Formula; Symmetry; Case; Method; Remark; Result
a Ga dangling bond (backed by three N) with added Cl near the interface of SiO2 on the polar faces of GaN; -; 0.6 Å into the GaN from interface 1, the Ga face, (0001), of GaN against SiO2; HSE06; "one site in one model; the passivant also bonds to other atoms"; "total spin magnetization in charge state +1 1 μ_B; closest-neighbor bond length of the Cl atom, to Ga, charge state +1 2.225 Å; q_IAO(Cl), charge state +1 -0.09 e; largest atomic Hirshfeld spin population, on N, charge state +1 0.69 μ_B"
germanium adatom on tungsten (100); -; -; r2SCAN+rVV10; "this method missed its lab check on barriers; the slab's magnetism may be an artefact"; "lowest-barrier direction's hop activation energy 1.756 eV; E_d (hopping, second easiest direction) 1.905 eV; activation barrier for atomic exchange between the adatom and the surface layer 2.330 eV"
HfO2; Pca21; Sr on Hf's site next to interstitial H, in its lowest form at each charge; DD-r2SCAN; not checked against measurements; "trace of the relaxation volume tensor for q = -1, E_F at the VBM 14.9 Å³; V_rel (q = -1, E_F = CBM) 13.1 Å³; linear strain dependence of the formation energy under in-plane biaxial tension on (001), defect charge -1, Fermi level pinned at the valence band edge -286 meV/%; first derivative of the defect formation energy with respect to tensile strain, [100] uniaxial stress, q = -1, Fermi level pinned at the top of the valence band -63 meV/%"
HfZrO4; Pc; S on O's site, on the O site with 2 Hf + 1 Zr neighbours at a mean 2.11 Å, net spin 1 μB at charge +1 and 0 μB at charge 0; DD-r2SCAN; "one charge is never the lowest (negative U); the host also self-traps holes; from an extrapolated curve; such barriers missed their lab check, and real ones can be far lower"; classical activation energy for hole capture at charge 0, from the CC diagram 0.31 eV
elementary step Al(CH3)2Cl* → Al(CH3)2* + Cl* on RuAl(100) (Al termination) with CH3 pre-adsorbed at 6.5 per nm²; -; cell cross-section 1.07 nm^2; r2SCAN+rVV10//rev-vdW-DF2; "the same calculation in rev-vdW-DF2 missed its lab check on clean surfaces' barriers; an adsorbed state may be short-lived; the saddle has no imaginary mode on a rigid slab; the layer rearranges into a higher form than its reference, and a lower one may exist"; activation energy from the adsorbed reactant 0.92 eV
GaN(0001), with three Cl for every four top Ga atoms; -; ligand transfer Cl* + Hacac → acac* + HCl, which hands acac to a top Ga atom (originally bonded to 3 N and 2 Cl), 1.05 nm² cell; rev-vdW-DF2//r2SCAN+rVV10; "not checked against measurements; other bonds change too; the polar slab has an unscreened field"; "ΔE_rxn (separated reactants → separated products) 0.15 eV; E(adsorbed products) − E(separated reactants) 0.56 eV"
single H substituting for one O in amorphous In–Hf oxide of composition In:Hf = 5:1; -; +1 charge state, H–In bond lengths 1.91 Å and 1.99 Å, shortest H···O distance 2.58 Å; r2SCAN; "a learned potential made the glass; this method's wavenumbers just missed their lab check"; "frequency of the highest harmonic H mode 1399 cm-1; Bader charge of H -0.50 e"
substitutional Sb on the Ta site in amorphous Ru50Ta50; -; mean across local environments, one per site; r2SCAN; "this method missed its lab check; a learned potential made the glass; only 1 site gave a value; sites were chosen for an easy hop of the host's atom"; ΔQ relative to Ta self-diffusion (ΔE_m − E_b, vacancy mechanism, E_b > 0 for attraction) -1.28 eV
IrAl(1 1 1); Pm-3m, No. 221; 15.5 Å slab cleaved between layers 0.86 Å apart to expose Al and Ir on opposite faces, positions optimized in the 1×1 cell, uppermost aluminum atom of the aluminum face; r2SCAN; r2SCAN probably overstates the clean faces' magnetism; "outward relaxation relative to the bulk-terminated position -0.07 Å; in-plane shift Δr_∥ from the bulk lattice site 0.00 Å; q_Bader 1.68 e; shortest Al-Ir interatomic distance 2.594 Å"
gas-phase reaction Ta(NH2)I4 + NH3 → Ta(NH2)2I3 + HI; -; -; PBE0-D3(BJ)//ωB97X-D3(BJ); the same calculation in ωB97M-V missed its lab check on transition metals' reaction enthalpies; enthalpy of reaction at 298 K 34.8 kJ mol⁻¹
alpha-alumina; R-3c, No. 167; Ge-for-Al substitution paired with a C-for-Al substitution (Ge_Al–C_Al), charge -1, spin 1/2, about C3 symmetry, nucleus: Al with 6 O at 1.84 to 1.98 Å, 3.1 Å from the atom with the most spin, mean of 3 alike; PBEsol on HSE06 geometries; "this charge is never the stable one; the isotropic part lacks core polarization"; "²⁷Al Fermi contact coupling A_iso 6.84 MHz; b(²⁷Al) = (A_∥ − A_iso)/2 0.70 MHz"
low-cristobalite SiO2(101) (single-silanol coverage: 4.9 nm⁻²); -; band of the symmetric N-C stretch of CH3 bonded to N (2 modes per cell) at the reacting site before the step O-Hf(C5H5)(NMe2)2* → O-HfH(C5H5)(NMe2)* + MeN=CH2 (earlier: HfCp(NMe2)3 binds at O-H and loses NMe2 as HNMe2), supercell cross-section 1.6 nm²; PBEsol; -; average bond length for the stretching mode 1.457 Å
A-lanthanum oxide; -; Ti-for-La substitution (Ti_La), charge +2, spin 1/2, about Cs symmetry, nucleus: La with 7 O at 2.33 to 2.76 Å, 2.76 Å from the atom with the most spin, mean of 2 alike; DD-PBE0 on HSE06 geometries; the isotropic part lacks core polarization; "A_iso(¹³⁹La) -12.3 MHz; b(¹³⁹La) (A∥ = a_iso + 2b) -1.14 MHz"
reactant complex of the gas-phase reaction Mo(N(CH3)2)4 + cyclo[NHSiH2NHSiH2] → Mo(cyclo[NSiH2NHSiH2])(N(CH3)2)3 + HN(CH3)2; -; "singlet; second reactant: a molecular model of a silazane ring of two Si; surface modeled: silicon nitride"; ωB97X-V; -; "length of the extra nitrogen-silicon bond connecting the two reaction partners 2.01 Å; MBO of the extra N–Si bond between the two reactants 0.56; sum of Hirshfeld atomic charges Σq over the fragment from reactant 1 0.22 e"
CH3NCHC(CH2)O* dissociation to CH3NCH* and CH2CO* on the mixed Ni/Si termination of NiSi(010) (b < a < c setting); -; -; r2SCAN+rVV10//rev-vdW-DF2; the same calculation in rev-vdW-DF2 missed its lab check; activation energy from the adsorbed reactant 1.40 eV
elementary step NH3* + O* → NH2* + OH* on Rh(100); -; -; non-spin-polarized r2SCAN+rVV10//rev-vdW-DF2 in VASP; "the same calculation in rev-vdW-DF2 missed its lab check; these minima needn't be the lowest"; "forward energy barrier measured from the nearest reactant-side minimum along the reaction path 0.500 eV; reverse barrier from the local minimum just after the transition state 0.005 eV"
niobium disilicide; P6_222, No. 180; unsupported (10-11) film with a thickness of 0.43 nm, made, [1-210] transport at 300 K, 11-atomic-layer slab with two Si-terminated surfaces, each cleaved 0.67 Å above the underlying Si layer; r2SCAN; "not checked against measurements; the relaxation wasn't fully converged; magnetic here, unlike the bulk, perhaps spuriously; functionals differ widely on its moments; very sensitive to the Fermi level"; "ballistic conductance per unit width at E − E_F = -0.2 eV 2.45 G₀/nm; ballistic conductance per unit width at E − E_F = -0.1 eV 1.77 G₀/nm; ballistic conductance per unit width at E − E_F = +0.1 eV 1.99 G₀/nm; ballistic conductance per unit width at E − E_F = +0.2 eV 2.13 G₀/nm"
VCl4 + AlI3 → VCl3I + AlClI2 (gas-phase ligand exchange); -; -; r2SCAN-D4 on a saddle from the learned potential OrbMol-v2; "not checked against measurements; DFT didn't confirm this saddle"; ΔE_el(TS) vs. isolated reactants for the S = 1/2 path -44.1 kJ mol⁻¹
O vacancy near the interface of Hf0.5Zr0.5O2 on SiO2 on Si(001); -; 2.1 Å into the amorphous SiO2 from interface 2, the first interface of SiO2 with Hf0.5Zr0.5O2, at a site bonded to 2 Si; TASK; "one site in one model; one charge is only metastable; includes a wider rearrangement of the stack; the same calculation in HSE06 missed its lab check"; +2/0 trap level above the silicon valence band edge -0.29 eV
monoclinic zirconia; -; Si-for-Zr substitution paired with a C-for-O substitution (Si_Zr–C_O), charge +3, spin 1/2, on the O site with 3 Zr at a mean 2.09 Å, about C1 symmetry, nucleus: Si with 4 O at 1.71 to 1.84 Å and 1 C at 1.85 Å, part of the defect, 1.85 Å from the atom with the most spin; DD-PBE0 on HSE06 geometries; the isotropic part lacks core polarization; "²⁹Si isotropic hyperfine coupling constant -56.1 MHz; axial component b of the ²⁹Si hyperfine tensor (A∥ = a + 2b) -5.46 MHz"
diffusion of the interstitial B along the Σ5 (310)[001] symmetric tilt grain boundary in fluorite NiSi2; -; -; r2SCAN; "not checked against measurements; a path might leave an antisite behind; some host atoms leave their sites in the lowest form"; "minimum migration barrier over directions, relative to the bulk value 1.74 eV; migration barrier in the easiest direction minus the bulk's, plus the segregation energy -1.63 eV"
ZnF2(110) with one added ZnF2 unit; -; ligand transfer F* + SiHCl(CH3)2 → Cl* + SiHF(CH3)2, which hands Cl to the added Zn atom (originally bonded to 5 F), 1.65 nm² cell; r2SCAN+rVV10; "this method missed its lab check on barriers; a more strongly bound state lies off this path; the product has a lower form"; overall activation energy with desorption included, taken as the largest climb from any state to a later one 1.14 eV
SnCl4 adsorbed on Si(111), with one H on each top Si atom; -; coverage 0.87 per nm², intact; r2SCAN+rVV10; not checked against measurements; E_ads (negative for stable adsorption) -0.31 eV
TaBr5 adsorbate on the silicon-terminated (10-12) face of TaSi2 already covered by 11.8 additional silicon atoms per square nanometer; -; cell cross-section 1.53 nm^2; rev-vdW-DF2; -; "minimum adsorbate–surface Ta–Si distance 2.60 Å; minimum adsorbate–surface Br–Si distance 2.41 Å; max. Ta-Br bond length (adsorbate) 2.82 Å"
reaction ZrCp2Cl2(g) + Si3H8(g) → ZrSi2(s) + 2 CpH(g) + SiCl2(g) + 3 H2(g); -; -; RPBE//rev-vdW-DF2; this method missed its lab check, putting depositions too far uphill; "reaction energy without zero-point or thermal corrections 2.55 eV; Gibbs free energy change at 200 °C for gaseous reactants and products each at 1 bar 0.05 eV; Gibbs free energy change at 300 °C for gaseous reactants and products each at 1 bar -0.44 eV; Gibbs free energy change at 400 °C for gaseous reactants and products each at 1 bar -0.92 eV"
the gas-phase protolysis ZnCl2 + (CH3)3CNH2 → Zn((CH3)3CNH)Cl + HCl; -; -; collision-limit rate theory on CCSD(T)//ωB97X-D3(BJ); "the same calculation in ωB97M-V missed its lab check on rates; no saddle was found, and the real rate may be far lower"; "upper bound on log10 k_HPL at 100 °C (k in cm³/molecule/s) -22.2; upper bound on log10 k_HPL at 200 °C (k in cm³/molecule/s) -19.4; upper bound on log10 k_HPL at 300 °C (k in cm³/molecule/s) -17.6; upper bound on log10 k_HPL at 400 °C (k in cm³/molecule/s) -16.3"
Hf-site Ti near the a-HfO2/a-InGaZn4O7 interface; -; distance to interface 1 = 0.7 Å, in a-HfO2, O coordination number 5; HISS; "one site in one model; shallow levels aren't counted"; most stable charge state over the full E_F range of the a-InGaZn4O7 bandgap 0.00 e
Nb4N3; I4/mmm; K migration by the vacancy mechanism, on Nb's site, paired with a vacancy of Nb; RPBE on r2SCAN geometries; the same calculation in r2SCAN missed its lab check; diffusion activation energy at constant vacancy concentration 3.26 eV
the reaction ZrCp2Cl* → ZrCpCl* + (Cp)* on Al-terminated D023-ZrAl3(110); -; -; harmonic transition-state theory on r2SCAN+rVV10//rev-vdW-DF2; "the same calculation in rev-vdW-DF2 missed its lab check on barriers; the barrier may be far too high, as the path may not begin at the reactant's lowest pose"; "log10(k_f/s⁻¹) at 200 °C 5.6; log10(k_f/s⁻¹) at 300 °C 6.9; log10(k_f/s⁻¹) at 400 °C 7.9; log10 of the reverse reaction rate per site in s⁻¹ at unit coverages and 300 °C 3.4"
amorphous ZrSiO4; -; reaction Si-O + NH3 → Si-NH2 + H-O of one molecule with one Si-O bond, at one 1.68 Å bond picked as typical, with the attacked Si bonded to 4 O, and the leaving O to 2 Si and 1 Zr at angles of 87° and 123° to the bond; rev-vdW-DF2 on r2SCAN+rVV10 geometries; "not checked against measurements; a learned potential made the glass; other bonds change too; the search is unsure in glasses with a metal"; encounter complex energy relative to the infinitely separated molecule and glass -0.14 eV
copper; Fm-3m, No. 225; cleavage along a (111) plane doped with In at Cu sites, indium sheet concentration 9.04/nm², equivalent to 1 in every 2 primitive planar cells, neutral supercell, split at an interlayer distance of 2.06 Å and then relaxed, In on the exposed face; r2SCAN; -; "Bader charge on In 0.24 e; minimum In-In distance 2.527 Å; height of indium relative to the outermost substrate atom 0.82 Å"
Ni2Al3; P-3m1, No. 164; D5₁₃ structure; r2SCAN; -; "Ni Bader charge (8 Al, 3 Ni coordination) -2.64 e; Al Bader charge (5 Ni, 6 Al coordination) 1.72 e; Al Bader charge (6 Ni, 6 Al coordination) 1.83 e"